At the DFT-PBE level, SrGa2 (space group P6/mmm) shows a D_calc of 4.77 g cm⁻³, an E_compound − E_competing phases of -27 meV per atom, a cohesive energy (E_coh) of 2.79 eV/atom and a DOS at the Fermi level of 0.45 per eV per atom.